Computed values

ωB97X-D3(BJ) run on gas-phase protolysis Co(Me-amd)2 + HCOOH → Co(Me-amd)(HCOO) + HMe-amd, HMe-amd: N,N'-dimethylacetamidine, Me-amd: N,N'-dimethylacetamidinate finished: Co-O distance (new bond, first product) = 2.08 Å, Mayer bond order of the new Co-O bond in the first product = 0.91, charge on Co in the first product from Hirshfeld population analysis = 0.43 e, length of the new hydrogen–nitrogen bond in the second reaction product = 1.00 Å, H–N Mayer bond order in the second product (new bond) = 0.97